{"formula": "cleavage of SiHCl3* into SiCl3* and H* on CsCl-structured RuSi(110) with Ru/Si termination and 12.3 preadsorbed O per nm²", "case": "periodic surface cell of 0.97 square nanometres", "xc": "optB88-vdW//rev-vdW-DF2", "remark": "the same calculation in rev-vdW-DF2 missed its lab check on clean surfaces' barriers; the layer has a lower arrangement that the search missed; the barrier may be too high, as the path starts above the reactants' lowest state; the surface itself rearranges; counts from the reactant's rearranged layer; the top may be too high, as its layer is in a higher form than the reactant's; the search may have missed a lower arrangement of the layer; may include a further rebuilding of the surface; the clean surface's value is doubtful", "TS energy shift, covered minus clean surface, gas-referenced [eV]": 1.78}